{"compound": "(001)-oriented monoclinic HfO2 after surface hydroxylation (7.6 × 10¹⁴ OH/cm² in bridging sites)", "system": "F atom (in C4HF6; bonded to C, and to Hf of the surface) of reacted hexafluorobutadiene (turned into C4HF6 (with H from the slab, on Hf and O)), adsorption density 0.95 nm⁻²", "method": "HSE06 ΔSCF on r2SCAN+rVV10 geometries", "remark": "its lab check passed, but had no case like this; other products may be lower", "core-level F 1s binding energy (from the vacuum level of the adsorbate-free surface, calibrated to one measured line) [eV]": 692.09}